compound; symmetry; system; functional; density of states within about 0.4 eV of the Fermi level [states/eV per atom]
Pd5Al3; Pbam; Cd substituting for Pd (next to 6 Al and 7 Pd), 5% Cd; DFT (r2SCAN); 0.332